| Compound | Case | Functional | Remark | Log10 of the reaction probability per collision from the gas (300 °C, if the layer doesn't block it) |
|---|---|---|---|---|
| formation of Ru(PF3)4* and PF3* from Ru(PF3)5* on the (0001) facet of Ru already carrying 1.9 PF3* per nm² | periodic surface cell of 1.59 square nanometres | harmonic transition-state theory on optB88-vdW//rev-vdW-DF2 | the same calculation in rev-vdW-DF2 missed its lab check on clean surfaces' barriers; any barrier to entering the layer is left out; the saddle is mainly another motion than the bond's breaking; may be too fast, as any rise to the separated fragments isn't counted; further bonds break past the saddle | -1.2 |
| the reaction Zn(C2H5)2* → Zn(C2H5)* + C2H5* on Mo(110) precovered with 3.6 C2H5 per nm² | 1.12 nm² cell | harmonic transition-state theory on rev-vdW-DF2 | this method missed its lab check on clean surfaces' barriers; the layer rearranges into a higher form than its reference, and a lower one may exist; may be too fast, as any rise to the separated fragments isn't counted | 0.0 |